Rb2PBr5 in I4mm, No. 107 by r2SCAN -> E_f -1.30 eV/atom
Y6P3Te2S in C2/m, No. 12 by r2SCAN+rVV10 -> E_f -1.93 eV/atom
TiPtAl5 in P4/mmm, No. 123 by PET-OMAD-S (machine-learned potential) -> E_f -0.52 eV/atom
ordered Hg0.4Zn0.6S0.2Te0.8 in R3m, No. 160 by LDA -> E_f -0.32 eV/atom
ordered AlP0.8As0.2 in I-4m2, No. 119 by SCAN (remark: doubtful: it includes the strain energy of another functional's geometry) -> E_f -0.72 eV/atom
Au2CuVTe4 in P-42m, No. 111 by HSE06 -> E_f -0.28 eV/atom
MnAg2AuS4 in I-42m, No. 121 by TM -> E_f -0.05 eV/atom
ordered MgSe0.5Te0.5 in I-42d, No. 122 by LDA -> E_f -1.03 eV/atom
BeZn3S4 in Amm2, No. 38 by r2SCAN -> E_f -1.03 eV/atom
Be2Zn3Se5 in R3m, No. 160 by PBEsol -> E_f -0.68 eV/atom
ordered In0.75Al0.25Sb0.5As0.5 in C2, No. 5 by r2SCAN -> E_f -0.34 eV/atom
YSbO4 in Cmmm, No. 65 by r2SCAN -> E_f -2.60 eV/atom
Sr6AsP3 in Cm by PBEsol+D3 (remark: doubtful: it includes the strain energy of another functional's geometry) -> E_f -1.11 eV/atom
Al4NAs2Bi in I-4 by SevenNet-l3i5 (machine-learned potential) -> E_f -0.33 eV/atom
InGaAlN3 in P3m1, No. 156 by r2SCAN+D3(BJ) (remark: doubtful: it includes the strain energy of another functional's geometry) -> E_f -0.71 eV/atom
Ga4Se3S in P63mc by revTPSS (remark: doubtful: it includes the strain energy of another functional's geometry) -> E_f -0.58 eV/atom
Cd4Se3Te in R3m by optB88-vdW -> E_f -0.53 eV/atom
PtCu2Al in I-4m2, No. 119 by PBEsol -> E_f -0.49 eV/atom
In2Sc2AlN5 in R3m by optB86b-vdW (remark: doubtful: it includes the strain energy of another functional's geometry) -> E_f -1.03 eV/atom
Ir4In4AlB in C2/m by HSE06 -> E_f -0.46 eV/atom
LiHg2GaTe4 in I-42m, No. 121 by LDA (remark: doubtful: it includes the strain energy of another functional's geometry) -> E_f -0.33 eV/atom
YZrO2 in P4/mmm, No. 123 by r2SCAN+D3(BJ) -> E_f -2.78 eV/atom
BAs in Fm-3m, No. 225 by HSE06 (remark: doubtful: it includes the strain energy of another functional's geometry) -> E_f 0.95 eV/atom
ordered In0.6Ga0.4As0.8P0.2 in Cm, No. 8 by r2SCAN+D3(BJ) -> E_f -0.38 eV/atom